First-principles data

According to one-shot HSE06 on r2SCAN+rVV10 orbitals and geometries, a free-standing (101) slab of tetragonal (P42/nmc) Hf0.5Zr0.5O2 with 6 cation layers (indexed on a 3.6 × 3.6 × 5.2 Å cell, Hf and Zr in alternate planes, with 2 H2O taken up on each face, doped with 2 Y for Hf and 1 O vacancy per 45 Å² cell, dopants in the second cation layer at the face with the higher vacuum level before doping) (remark: the same calculation in r2SCAN+rVV10 missed its lab check) has a segregation energy of Y dopants from mid-film sites (negative if energetically favourable) of -0.065 eV per Y.